DFT results

Q: What does vdW-DF-C09 give for an Al dopant on a Ni site (Al_{Ni}) in Ni2SiO4 (nickel orthosilicate) in Fd-3m (1 in 8)?
A: The calculated max. energy gap near E_F is 0.515 eV and the calculated E_LUMO − E_HOMO is 0.000 eV.

Q: What does r2SCANh give for ordered Ge0.5Si0.5O2 in P-421m?
A: The calculated max. energy gap near E_F is 4.627 eV and the calculated E_LUMO − E_HOMO is 4.627 eV.

Q: What does DFT (r2SCAN) give for an Al dopant on a Ge site (Al_{Ge}) (site 2 of 2) in HfZrGe2O8 in I-4 (1 in 4)?
A: The M_tot per cell is 1 Bohr magnetons and the highest spin moment of any atom is 0.117 Bohr magnetons.

Q: What does PET-MAD-S 1.6 (machine-learned potential) give for ordered SnS0.5Se0.5 in Pmn21?
A: The volume per atom is 27 Å³/atom.

Q: What does DFT (r2SCAN) give for MgCdZnO3(11-20) surface in P3m1 (7.8 Å film)?
A: The ionization potential (IP) is 6.0 eV.

Task: estimate the DFT-PBE result for ordered W0.5Mo0.5Si2 in P21/m.
Answer: average DOS within approximately ±0.4 eV of the Fermi level 0.128 states/eV per atom

Q: What does DFT (LDA) give for CuPt-ordered GaP0.5As0.5(11-20) surface (6.0 Å film)?
A: The calculated VBM–CBM gap is 0.4 eV.
Measurements on bulk GaP0.5As0.5 (alloy, F-43m) find a band gap of 2.05 eV.

Task: estimate the DFT-PBEsol result for ordered W0.5Mo0.5(100) surface in Cmmm (4.7 Å film).
Answer: avg. NN distance r_NN 2.645 Å, distance between the top and bottom atomic planes of the slab 2.964 Å and minimum atomic pair distance r_min 2.631 Å

Q: What does WC give for Ga2CO(11-20) surface in P3m1 (5.0 Å film) (remark: doubtful)?
A: The work function φ is 5.0 eV.

Q: What does DFT-PBEsol give for B2 ScCu in Pm-3m?
A: The Hill-averaged Poisson ratio is 0.310, the longitudinal wave speed c_L in a polycrystal is 5.346 km s⁻¹, the speed of sound (shear waves, polycrystal) is 2.807 km s⁻¹ and the θ_D from the mean sound velocity is 367.0 K.

Task: estimate the rSCAN result for the (110) surface of TiGeSi in F222 (8.4 Å film) (remark: doubtful: it includes the strain energy of another functional's geometry).
Answer: surface energy 2.0 J m⁻²

Q: What does WC give for a neutral P vacancy (site 3 of 3) in Al2PAs in Cm (36-atom cell, from the pure elements) (remark: doubtful: it includes the strain energy of another functional's geometry)?
A: The E_form is 3.9 eV.

Q: What does DFT-PBE give for the (11-20) surface of CsRbClI in R3m (7.7 Å film)?
A: The CBM depth below vacuum is 1.7 eV.

Q: What does PW91 give for the (100) surface of TaTiSi2 in Cmmm (8.9 Å film) (remark: doubtful)?
A: The average DOS within approximately ±0.2 eV of the Fermi level is 0.758 states/eV per atom.

Task: estimate the DFT-PBE result for a (110) film of NiPd (about 8 Å thick ({100} on the underlying cubic axes)).
Answer: average DOS within approximately ±0.2 eV of the Fermi level 1.637 states/eV per atom, degree of spin polarisation around E_F -77.70 % and highest spin moment of any atom 0.889 Bohr magnetons

Task: estimate the DFT (LDA) result for a sheet of PbO in P4/nmm (2 layers).
Answer: cleaving energy 0.3 J m⁻²

Task: estimate the DFT-PBEsol result for a neutral In-on-Sc antisite (site 1 of 2) in Y2Sc2InN5 in Cm (30-atom cell).
Answer: mean outward relaxation of the nearest neighbours around the defect 0.073 Å and maximum atomic displacement in the host lattice 0.094 Å

Task: estimate the DFT-PBEsol result for beta-yttrium disilicate(110) surface in C2/m (5.4 Å film).
Answer: CBM depth below vacuum 2.5 eV

Task: estimate the GFN1-xTB (tight binding) result for alpha-Sn in Fd-3m.
Answer: longitudinal wave speed c_L in a polycrystal 3.791 km s⁻¹, speed of sound (shear waves, polycrystal) 1.753 km s⁻¹ and θ_D from the mean sound velocity 180.7 K
When it is measured, the Debye temperature is 210 K (gray, calorimetric, low-temperature limit). When Sn (I41/amd) is measured, the longitudinal speed of sound is 3.32 km/s (298 K) and the transverse speed of sound is 1.67 km/s (293 K, isotropic solid).

Q: What does PBE+D3(BJ) give for SnMoS4 in P-6m2?
A: The lattice parameter along the a axis is 3.366 Å and the cell length c is 11.87 Å.

Task: estimate the DFT (r2SCAN) result for Ca3ZnO4 in P-43m.
Answer: electron effective mass m* 0.39 m_e

Q: What does DFT (LDA) give for a (10-10)-cut slab of CrTe (chromium monotelluride) (about 10 Å thick, with S for the outermost Te)?
A: The net spin moment is 1.8 μ_B/atom.

Q: What does DFT (LDA) give for a C dopant on a N site (C_{N}) (site 4 of 6) in InGaAl4N6 in P3m1 (1 in 18)?
A: The calculated max. energy gap near E_F is 1.573 eV and the calculated E_LUMO − E_HOMO is 0.000 eV.

Task: estimate the DFT-PBE result for the (11-20) surface of CdHgSSe in P3m1 (4.2 Å film) (remark: doubtful: it includes the strain energy of another functional's geometry).
Answer: surface energy 0.1 J m⁻²